First-principles data

| Crystal | Symmetry | System | Functional | Remark | Result |
|---|---|---|---|---|---|
| Cd₁₆Be₇MoO₂₄ | Pm, No. 6 | (101̄)-oriented surface | r2SCAN meta-GGA | - | surface energy 0.7 J/m² |
| Ba₃Y₂O₆ | I4/mmm, No. 139 | - | a learned potential, harmonic, on a structure that the potential relaxed and DFT didn't | - | lowest optical phonon at Γ (negative if imaginary) by a learned potential 46 cm⁻¹; highest phonon at Γ without the LO shift by a learned potential 585 cm⁻¹; lowest phonon among the waves that double the cell (negative if imaginary) by a learned potential -84 cm⁻¹; most imaginary phonon (negative, or 0 if there is none) by a learned potential -84 cm⁻¹; top of the phonon spectrum by a learned potential 677 cm⁻¹ |
| CaB₆ | Pm3̄m, No. 221 | partner: Ag(111), face: (1 1 1) | r2SCAN meta-GGA | - | work of adhesion to Ag(111) by r2SCAN 1.61 J/m²; wetting ratio with Ag(111) by r2SCAN 0.89; energy of the interface with Ag(111) by r2SCAN 1.38 J/m² |
| Mo₂Be₃B₂ | C2/m, No. 12 | (112̄)-oriented surface | r2SCAN meta-GGA | - | work function 4.8 eV |
| SrAu5In | I-4m2 | - | r2SCAN meta-GGA | - | density 13.57 g/cm³; energy above competing phases -10 meV/atom; cohesive energy 3.53 eV/atom; states at Fermi level 0.26 per eV per atom |
| Rh₇As | Fm3̄m, No. 225 | - | r2SCAN meta-GGA | - | energy of formation -0.1 eV per atom |
| CaMg₁₇Zn₁₈Se₁₈S₁₈ | P3m1, No. 156 | - | r²SCANh | - | computed band gap with spin-orbit coupling 3.05 eV; density 3.65 g/cm³; energy above competing phases 34 meV/atom |
| Pt₂CuZn | P4/mmm, No. 123 | B interstitial | r2SCAN meta-GGA | - | binding energy of one added B atom 0.37 eV; volume that one added B atom takes up 10.5 Å³; change of the cell's net moment with one B atom added 0.00 μB |
| In2Ga4O9 | P-3c1 | - | r2SCAN meta-GGA | - | shear modulus 84 GPa; Young's modulus 223 GPa |
| half-Heusler ZrRuTe | - | (111)-oriented surface | r2SCAN meta-GGA | may be polar | surface energy 1.6 J/m² |
| PtCuSn₂ | P3̄m1, No. 164 | - | r2SCAN meta-GGA | - | net moment 0.0 μB per atom |
| wurtzite-kesterite Ag₂ZnSnS₄ | - | (010)-oriented surface | r2SCAN meta-GGA | - | surface energy 0.3 J/m² |
| ordered Mg₀.₅Hg₀.₅Se | Pmn2₁, No. 31 | neutral Se-site vacancy | r²SCAN+rVV10 | - | change of the net moment by a vacancy 0.00 μB |
| MgNi₁₂Al₃ | P4/mmm, No. 123 | - | r2SCAN meta-GGA | - | energy of formation -0.3 eV per atom |
| NaInSi2O6 | C2/c | - | HSE06 hybrid DFT | - | computed band gap 5.6 eV |
| ZnSiAsP | Cc | (010) surface | r2SCAN meta-GGA | - | ionization potential 5.6 eV |